Computed values

Within DFT-r2SCAN, SiC (F-43m) (under [110] uniaxial tensile stress) is found to have a strain perpendicular to both the pulling direction and [001] at 15% axial extension of 0.8 %, a strain perpendicular to both the pulling direction and [001] at 17.5% axial extension of 0.9 %, a strain perpendicular to both the pulling direction and [001] at 20% axial extension of 1.0 %, a strain perpendicular to both the pulling direction and [001] at 22.5% axial extension of 1.1 %, a strain perpendicular to both the pulling direction and [001] at 25% axial extension of 1.1 % and a strain perpendicular to both the pulling direction and [001] at 27.5% axial extension of 1.0 %.
gaseous FeCl(CO)2 (name: dicarbonylchloroiron) was studied in B2GP-PLYP-D3(BJ)//ωB97X-D3(BJ) (remark: not checked against measurements; spin-contaminated), where its vertical detachment energy of the anion equals 2.40 eV.
Within RPBE//r2SCAN+rVV10, the reaction CH3* + H* → CH4(g) (recombinative desorption) at the two atoms of one dimer (Ge-CH3 and Ge-H) on otherwise uncovered silicon (001) surface with 2×1 periodicity (surface cell area 2.36 nm²) (remark: r2SCAN+rVV10 missed its lab check on barriers; a higher saddle may lie on the way; other bonds change too; the surface rearranged as it relaxed) is found to have an activation energy E_a of 2.03 eV and an E_a,rev (from adsorbed products) of 1.63 eV.
Within PBE0-D3(BJ)//ωB97X-D3(BJ), the gas-phase dissociative ionization e⁻ + Mo(O)MeCl → MoOCl + CH3⁺ + 2 e⁻ (remark: not checked against measurements) is found to have a thermochemical threshold E_th(0 K) of 12.76 eV.
A Fe substitutional on Si in ordered Ge0.25Si0.75 (P-4m2) (ordered alloy, Wyckoff 2g, site coordination 2 Si + 2 Ge, d_avg = 2.38 Å) was studied in DFT-r2SCAN, where its closest iron–silicon distance, charge state 0 equals 2.36 Å and its displacement of Fe from the lattice site in charge state 0 equals 0.04 Å.
Within transition-state theory on ωB97M-V//r2SCAN+rVV10, the reaction O-H* + HfCl4 → O-HfCl3* + HCl on a-InGaZnO4 (6.9 OH/nm²) (1.16 nm² surface unit cell, gas-phase pressure of 10 Pa) (remark: not checked against measurements; one patch of a glass that a learned potential made; the slab has a lower form) is found to have an E_a for desorption of the gaseous product (Arrhenius, 250 °C) of 0.35 eV and a log10 of the desorption rate constant of the gaseous product in s⁻¹ at 250 °C of 11.9.
Within rev-vdW-DF2 on r2SCAN+rVV10 geometries, the reaction Si-CH3 + CH3OH → Si-OCH3 + CH4 of one molecule with one Si-CH3 bond in non-crystalline SiCN hydrogenated to 39 at.% H (cell formula Si36N22C28H54) (single site chosen for a low-energy transition state: bond length 1.86 Å, Si under attack with 2 N and 2 C neighbors, departing C with 3 H and 1 Si neighbors and angles to the bond of 110°, 111° and 112°) (remark: the same calculation in r2SCAN+rVV10 missed its lab check on reaction energies; the glass is a bond-switching model) is found to have a final-state energy relative to the free reactant molecule and pristine glass (by-product in the gas phase, negative if exoergic) of -1.26 eV.
A surface O atom (bonded to H and Ge, and to Hf of the adsorbate; 0.1 Å above the adsorbate-free surface's top heavy atom) beside the adsorbed product of the step O-H* + HfCl4 → O-HfCl3* + HCl on germanium (100) surface (2×1) whose dimers each carry one hydrogen atom and one OH group, with all the groups on the same side of the row (adsorption density 0.78 nm⁻²) was studied in PBEsol ΔSCF on r2SCAN+rVV10 geometries (remark: its lab check passed, but had no case like this; the product may have lower forms), where its O 1s core-level binding energy (CLBE, from the surface's pre-adsorption vacuum level, aligned to one measured peak) equals 536.95 eV.
CH4 on the Si/Ti-terminated C54 TiSi2(131) surface (a < b < c setting) was studied in optB88-vdW//rev-vdW-DF2 (remark: the same calculation in rev-vdW-DF2 missed its lab check on binding energies), where its harmonic Gibbs free energy of adsorption at 10 Pa and 200 °C equals 0.51 eV, its harmonic Gibbs free energy of adsorption at 10 Pa and 300 °C equals 0.70 eV and its harmonic Gibbs free energy of adsorption at 10 Pa and 400 °C equals 0.89 eV.
HBr attack on an InCl2(H2O)-NH2 cluster representing InN with In–N bond rupture in aqueous medium (3 additional explicit water molecules, 1 M preassociated etchant, incoming ligand binds to the metal first) was studied in r2SCAN-D4/SMD//B3LYP-D4 (remark: this method missed its lab check; the metal has fewer neighbors than in many solids, so may react far more easily than its film; the metal may hold too few waters; ωB97M-V's barriers on metals are below measured ones), where its ΔG‡ at 25 °C (maximum rise in G from the reactants or any prior minimum) equals 51.0 kJ mol⁻¹ and its base-10 logarithm of the per-bond Eyring rate in s⁻¹ at 25 °C and a pre-associated etchant concentration of 1 mol L⁻¹ equals 3.9.
Cu (Fm-3m) (under a constant hydrostatic pressure of 8 GPa, in shear on (111) along [11-2], other stresses relaxed, stress and strain counted from the hydrostatic state) was studied in DFT-r2SCAN (remark: not checked against measurements), where its ideal shear strength (ISS) taken as the first peak in true stress equals 2.64 GPa and its shear strain (engineering) at peak stress equals 12.2 %.
γ-ZrH (P42/mmc) (cell and coordinates from the r²SCAN meta-GGA) was studied in DFT-HSE06, where its ρλ along the a axis at constant λ equals 28.7 ×10⁻¹⁶ Ω m², its ρ₀λ product along c (constant mean free path approximation) equals 9.19 ×10⁻¹⁶ Ω m² and its resistivity-mean free path product ρλ in the constant-λ approximation (from the orientationally averaged conductivity) equals 16.8 ×10⁻¹⁶ Ω m².
Within RPBE, Al self-diffusion along the coincidence interface of Al(111) with N-terminated TiN(111) (near-coincidence 13:12 cell, rotated through 16.1°, TiN layer under -1.7% and -1.7% in-plane strain) (remark: the same calculation in r2SCAN missed its lab check; an idealized interface; the clean interface may be only metastable; may depend on the cell's width) is found to have a SIA formation energy of Al of 2.06 eV.
plasma-free ALD of Ru metal on Ru(0001) with bis(cyclopentadienyl)ruthenium(II) and (CH3)2NNH2 (doses: 10 Pa for 2 s then 100 Pa for 10 s, with 5 s purges) was studied in a mean-field microkinetic model on RPBE//rev-vdW-DF2 (worse than guessing on published processes) (remark: this model missed its lab check; the model has no sink for the precursor's carbon, so any that stays limits growth; no growth of Ru; that may be false, as this functional puts deposition too far uphill), where its net Ru growth per cycle at 300 °C equals 0.00 atoms/nm² and its net Ru growth per cycle at 400 °C equals 0.00 atoms/nm².
a neutral Ru atom interacting with a neutral Re atom in vacuum (lowest electronic state found, head-on collision, vs. center-of-mass energy) was studied in scalar-relativistic ωB97M-V (remark: not checked against measurements; lacks spin-orbit coupling, which matters here), where its distance of closest approach r_0 at E = 1 eV equals 1.733 Å, its distance of closest approach r_0 at E = 3 eV equals 1.665 Å, its distance of closest approach r_0 at E = 10 eV equals 1.538 Å, its distance of closest approach r_0 at E = 30 eV equals 1.374 Å and its distance of closest approach r_0 at E = 100 eV equals 1.159 Å.
Within DFT-r2SCAN, Mo diffusing by the vacancy mechanism in NiAl (Pm-3m) (substitutional on the Ni site, paired with a Ni vacancy, chemical potentials limited by the elemental phases or spontaneous vacancy formation, competing compounds neglected) (remark: this method missed its lab check; an upper bound; diffusion in real samples may be far faster) is found to have a Ni-rich activation energy for diffusion via equilibrium vacancies of 3.77 eV and an Al-rich activation energy for diffusion via equilibrium vacancies of 2.71 eV.
The C–vacancy complex (C_Si–V_Si) in Si (net magnetization 0 μB (q = 0), 1 μB (q = -1)) was studied in DD-r2SCAN (remark: the spin is unsure; may be a broken-symmetry spin state), where its mass-weighted lattice relaxation ΔQ between the 0 and -1 charge states equals 0.90 amu^½ Å and its max. atomic displacement, 0/-1 equals 0.08 Å.
A C atom (in C12H14Hf; bonded to H, 2 C and Hf; one of 8 alike) of the adsorbed product of the step O-H* + O-Hf(MeCp)2(OMe)* → (O)2Hf(MeCp)2* + MeOH (earlier: Hf(MeCp)2Me(OMe) binds at O-H and loses Me as CH4) on OH-terminated m-HfO2(-111) (terminal OH: 2.3 nm⁻², bridging OH: 2.3 nm⁻²) (adsorption density 0.76 nm⁻²) was studied in r2SCAN ΔSCF on r2SCAN+rVV10 geometries (remark: not checked against measurements; the product may have lower forms), where its core-level C 1s binding-energy shift (relative to C bonded to H, 2 C and Hf in gaseous Hf(MeCp)2Me(OMe), 1.42, 1.42 and 2.50 Å from its heavy neighbours) equals -0.09 eV, its initial-state part of the C 1s shift (relative to C bonded to H, 2 C and Hf in gaseous Hf(MeCp)2Me(OMe), 1.42, 1.42 and 2.50 Å from its heavy neighbours) equals 0.84 eV and its final-state (screening) part of the C 1s shift (relative to C bonded to H, 2 C and Hf in gaseous Hf(MeCp)2Me(OMe), 1.42, 1.42 and 2.50 Å from its heavy neighbours) equals -0.93 eV.
Within HSE06 at r2SCAN's lattice, the Sr–H complex (Sr_Hf–H_i) in ordered Hf0.5Zr0.5O2 (Pc) (polar orthorhombic phase, Hf and Zr in alternate (001) planes, charge -1, C1 symmetry, local vibrational mode: the highest of 2, mainly a stretch of O-H) is found to have a harmonic wavenumber of 3685 cm⁻¹.
three-step thermal ALD of RhAl on the Al/Rh-terminated (110) surface of RhAl with Rh(acac)3, AlI3 and H2 pulsed in that order (doses: 10 Pa for 2 s then 100 Pa for 10 s then 100 Pa for 10 s, with 5 s purges, acac: acetylacetonate) was studied in a mean-field microkinetic model on r2SCAN+rVV10//rev-vdW-DF2 (worse than guessing on published processes) (remark: this model missed its lab check; the model has no sink for the precursor's carbon, so any that stays limits growth; no growth of RhAl, with solid Al2O3 favoured; that may be false, as this functional puts deposition too far uphill), where its net Al growth per cycle at 100 °C equals 0.00 atoms/nm², its net Rh growth per cycle at 100 °C equals 0.00 atoms/nm², its net Al growth per cycle at 200 °C equals 0.00 atoms/nm², its net Rh growth per cycle at 200 °C equals 0.00 atoms/nm², its net Al growth per cycle at 300 °C equals 0.00 atoms/nm² and its net Rh growth per cycle at 300 °C equals 0.00 atoms/nm².
Within rev-vdW-DF2 with HSE06 band edges, a Mo interstitial defect in ordered In0.75Al0.25As (P-43m) (ordered structure, atoms exchanged with the bulk elements) (remark: a lower state may be missing; not checked against measurements) is found to have a defect formation energy at mid-gap of 3.50 eV and an equilibrium charge state for a mid-gap Fermi level of 2 e.
Within DFT-PBEsol, wurtzite-structure Zn0.67Mg0.33O with 8.33% of its cation sites occupied by Be (stress-free, single Zn28Mg16Be4O48 special quasirandom structure, lowest-barrier path found without constraints for polarization reversal in 48 formula units) (remark: not checked against measurements) is found to have a ferroelectric switching energy barrier of 46.8 meV per formula unit.
gaseous LaCl2(NMe2) (name: dichloro(dimethylamido)lanthanum) was studied in binary-encounter-Bethe (BEB) theory on Hartree-Fock orbitals with an ωB97M-V threshold (remark: not checked against measurements; Hartree-Fock's electronic state may differ from DFT's), where its 10 eV total electron ionisation (EI) cross-section equals 0.296 Å², its 12 eV total electron ionisation (EI) cross-section equals 0.808 Å², its 15 eV total electron ionisation (EI) cross-section equals 3.30 Å², its 20 eV total electron ionisation (EI) cross-section equals 7.63 Å², its 30 eV total electron ionisation (EI) cross-section equals 13.3 Å² and its 50 eV total electron ionisation (EI) cross-section equals 18.2 Å².
an isolated pair of neutral N and Si atoms (lowest electronic state found, relative to the separate atoms) was studied in scalar-relativistic PBE0 (remark: not checked against measurements; the basis may hold a barely bound electron too tightly), where its two-body interaction energy at 0.15 Å separation equals 3887.7 eV.
Within rev-vdW-DF2, the reaction H2* → 2 H* on Ni/Si-terminated NiSi(111) precovered with 2.6 Si per nm² (1.16 nm² cell) (remark: not checked against measurements) is found to have an energy change of the surface reaction, each species adsorbed on its own of -0.62 eV.
Within B2GP-PLYP-D3(BJ)//ωB97X-D3(BJ), the neutral Cl loss channel in DEA to gaseous SiCl2(OH2) leaving SiCl(OH2)⁻ as a loosely bound complex (remark: not checked against measurements) is found to have a thermochemical threshold E_th(0 K) of 3.25 eV.
The reaction N-H* + SiH3Me → N-SiH2Me* + H2 (SiH3Me = methylsilane) on amorphous Si2N2O with 1.7 NH2, 3.4 OH and 3.4 NH per nm² (1.18 nm² cell) was studied in optB88-vdW//r2SCAN+rVV10 (remark: not checked against measurements; its edge-sharing tetrahedra may be unusually reactive; one patch of a glass that a learned potential made; the slab has a lower form), where its ΔE, separated reactants → adsorbed products equals -0.65 eV, its ΔE_rxn (separated reactants → separated products) equals -0.62 eV and its by-product desorption energy equals 0.04 eV.
Within ωB97M-V//ωB97X-D3(BJ), gaseous Rh(allyl) (name: (allyl)rhodium) is found to have a ΔE for cation relaxation from the neutral equilibrium structure of -0.13 eV.
Within r2SCAN+rVV10, the reaction Si-O + HBr → Si-Br + H-O of one molecule with one Si-O bond in phosphosilicate glass (PSG) with P:Si = 1:8 (Si32P4O74 model) (attack on Si bonded to 4 O, cleaving one typical 1.61 Å bond to O that bridges 2 Si at 158°) (remark: barely checked against measurements; the glass is a bond-switching model; probably about 0.2 eV too low, to judge by coupled cluster on molecules) is found to have a transition-state energy relative to the gas-phase molecule and pristine glass of 1.90 eV and a transition-state energy above the molecule's lowest state beside the bond of 2.10 eV.
Within ωB97X-D3(BJ), gaseous CH2FBr⁻ (doublet, in loosely held pieces, anion of: bromofluoromethane) is found to have a Hirshfeld atomic charge of C of -0.06 e, a Hirshfeld net atomic charge on each hydrogen of 0.04 e, a Hirshfeld atomic charge of F of -0.13 e, a Hirshfeld atomic charge of Br of -0.87 e, a spin population (Hirshfeld) of the carbon atom of 0.77 and a spin population (Hirshfeld) of each hydrogen atom of 0.05.
Within transition-state theory on r2SCAN+rVV10, the reaction Mo(CO)6 → Mo(CO)5* + CO at a full inhibitor layer of HCOOH (bound by HCOOH + OH* → CHO2* + H2O; 4.5 per nm²), less one molecule per cell, on amorphous Al2O3 with 7.2 OH per nm² (1.11 nm² cell, gas at 10 Pa) (remark: not checked against measurements; one patch of a glass that a learned potential made; the slab has a lower form; with estimated vibrations) is found to have a log10 of the forward prefactor in s⁻¹ at 250 °C, with the adsorbed state as the initial state of 12.8 and a log10 of the first-order rate constant for reaction of the adsorbed species, in s⁻¹, at 250 °C of -1.4.
An O atom (bonded to 1 In and 2 Ga; 2.27 Å from the defect) at interstitial H (charge +1; as a hydroxyl; nearest metals Ga at 2.4 Å, Zn at 2.6 Å, Zn at 2.8 Å, Ga at 2.8 Å and In at 3.0 Å) in a-InGaZnO (In:Ga:Zn = 1:1:2) was studied in DFT-r2SCAN (remark: not checked against measurements; a learned potential made the glass; without the cell's charged background, about 0.2 eV higher per unit of positive charge; with the core hole its sign may differ), where its initial-state ΔBE(O 1s) vs. the O mean in the defect-free film equals -0.10 eV and its initial-state O 1s core-level binding energy shift relative to the same atom in the defect-free structure equals 0.18 eV.